Simulation summary

When ScZn4Ga2 (space group P2/m) is calculated with hybrid DFT (HSE06), the mean density of states in a window of roughly ±0.4 eV centred on EF is 0.263 states/eV per atom.

When Pd₂Te₃ (space group R3̄m, rhombohedral) is calculated with DFT (PBEsol), the mean density of states in a window of roughly ±0.4 eV centred on EF is 0.537 states/eV per atom.

We ran HSE03 on In₃Se₄ (space group P4̄3m, cubic) and found that its mean density of states in a window of roughly ±0.4 eV centred on EF is 0.308 states/eV per atom.

When a neutral Ir interstitial in LaZr2Ir2 (space group I4/mmm) (25-atom cell) is calculated with hybrid DFT (HSE06), the mean density of states in a window of roughly ±0.4 eV centred on EF is 0.563 states/eV per atom.

We ran DFT (LDA) on a neutral missing Zn atom in Ag₂GeTe₄Zn (space group I4̄2m, tetragonal) (32-site supercell) and found that its mean density of states in a window of roughly ±0.4 eV centred on EF is 0.408 states/eV per atom.

When SbSc₅Te₄ (space group I4/m, tetragonal) is calculated with DFT (PBEsol), the mean density of states in a window of roughly ±0.4 eV centred on EF is 0.666 states/eV per atom.

When SrAu6Ga4 (space group P-6m2) is calculated with hybrid DFT (HSE06), the mean density of states in a window of roughly ±0.4 eV centred on EF is 0.289 states/eV per atom.

When C₄Ge₄Si₃Sn₅ (space group Cm, monoclinic) is calculated with DFT (r2SCAN), the mean density of states in a window of roughly ±0.4 eV centred on EF is 0.062 states/eV per atom and the mixing enthalpy with respect to Pmc21 Si₂CGe and Pmc21 Sn₂CGe is -32.94 meV/atom.

When Mn substituting for Cu in Sr2Cu (space group I4/mcm) (1 in 8) is calculated with hybrid DFT (HSE06), the mean density of states in a window of roughly ±0.4 eV centred on EF is 0.711 states/eV per atom, the near-EF spin polarization is -2.03 %, the total magnetic moment per cell is 5.717 Bohr magnetons and the maximum site-projected spin moment is 4.780 Bohr magnetons.

When Cu₄In₅Sn₃ (space group I4̄2m, tetragonal) is calculated with DFT (PBEsol), the mean density of states in a window of roughly ±0.4 eV centred on EF is 0.342 states/eV per atom.

When Pd₅V₃ (space group Cmmm, orthorhombic) is calculated with LDA (VWN), the mean density of states in a window of roughly ±0.4 eV centred on EF is 1.131 states/eV per atom.

We ran r2SCAN+SOC on HfN₂Nb (space group P6̄m2, hexagonal) and found that its mean density of states in a window of roughly ±0.4 eV centred on EF is 0.287 states/eV per atom.

When Os₂U (space group P6₃/mmc, hexagonal) is calculated with r2SCAN+rVV10, the mean density of states in a window of roughly ±0.4 eV centred on EF is 1.563 states/eV per atom.

When Br substituting for V (site 1 of 3) in Ba5V5O14 (space group P-3m1) (1 in 5) is calculated with DFT (LDA), the mean density of states in a window of roughly ±0.4 eV centred on EF is 0.444 states/eV per atom, the near-EF spin polarization is 27.86 % and the maximum site-projected spin moment is 0.291 Bohr magnetons.

We ran hybrid DFT (HSE06) on C incorporated on the N sublattice (next to 3 Sc and 3 Zr) in N₈Sc₃Zr₅ (space group R3̄m, rhombohedral) (1/16 substitution) and found that its mean density of states in a window of roughly ±0.4 eV centred on EF is 0.208 states/eV per atom.

We ran hybrid DFT (HSE06) on Hg substituting for Au in Ni4AuIn (space group F-43m) (1 in 4) (remark: not the ground state; doubtful) and found that its mean density of states in a window of roughly ±0.4 eV centred on EF is 0.647 states/eV per atom.